{"compound": "rhombohedral Hf2V3Co", "space_group": "No. 166", "system": "uniaxially strained by +2% along [11-20]", "method": "optPBE-vdW", "average DOS within approximately ±0.2 eV of the Fermi level [states/eV per atom]": 0.857, "strain energy Es [meV per atom]": 2.654, "axial stress under uniaxial loading (tensile positive) [GPa]": 2.837}
{"compound": "CoNiCu", "space_group": "Imm2", "method": "HSE06", "remark": "doubtful: it relaxed to a cell whose proportions differ from the given one's by over 8%", "average DOS within approximately ±0.2 eV of the Fermi level [states/eV per atom]": 0.321, "spin polarisation in the vicinity of the Fermi level [%]": -32.92, "largest local magnetic moment (spin contribution) [Bohr magnetons]": 2.259}
{"compound": "tetragonal HfAs2", "space_group": "No. 129", "method": "r2SCAN", "average DOS within approximately ±0.2 eV of the Fermi level [states/eV per atom]": 0.305}
{"compound": "tetragonal La2Ru4ZnGe3", "space_group": "No. 115", "method": "r2SCAN+SOC", "average DOS within approximately ±0.2 eV of the Fermi level [states/eV per atom]": 0.436}
{"compound": "SrZn3Al4", "space_group": "P4/mmm", "method": "HSE06", "average DOS within approximately ±0.2 eV of the Fermi level [states/eV per atom]": 0.308}
{"compound": "hexagonal CuCdAs", "space_group": "No. 186", "system": "at the lattice parameters of CuZnAs", "method": "PBEsol", "average DOS within approximately ±0.2 eV of the Fermi level [states/eV per atom]": 0.076}
{"compound": "monoclinic InGa2NSb2", "space_group": "No. 8", "method": "LDA", "average DOS within approximately ±0.2 eV of the Fermi level [states/eV per atom]": 0.154}
{"compound": "Cr3N2", "space_group": "R-3m", "method": "HSE06", "average DOS within approximately ±0.2 eV of the Fermi level [states/eV per atom]": 0.343, "spin polarisation in the vicinity of the Fermi level [%]": -0.49, "largest local magnetic moment (spin contribution) [Bohr magnetons]": 2.669}
{"compound": "cubic CaAgAl4", "space_group": "No. 216", "method": "PBEsol", "remark": "doubtful", "average DOS within approximately ±0.2 eV of the Fermi level [states/eV per atom]": 0.677}
{"compound": "CoBi2O6", "space_group": "P-31m", "method": "LDA", "average DOS within approximately ±0.2 eV of the Fermi level [states/eV per atom]": 0.578, "spin polarisation in the vicinity of the Fermi level [%]": -95.20, "largest local magnetic moment (spin contribution) [Bohr magnetons]": 2.567}
{"compound": "Fe6SnSi", "space_group": "P4/mmm", "method": "LDA", "average DOS within approximately ±0.2 eV of the Fermi level [states/eV per atom]": 0.925, "spin polarisation in the vicinity of the Fermi level [%]": -18.72, "largest local magnetic moment (spin contribution) [Bohr magnetons]": 2.549}
{"compound": "orthorhombic TiV", "space_group": "No. 74", "method": "rVV10", "average DOS within approximately ±0.2 eV of the Fermi level [states/eV per atom]": 1.697, "mean Fermi velocity ⟨vF⟩ [10⁵ m/s]": 2.234}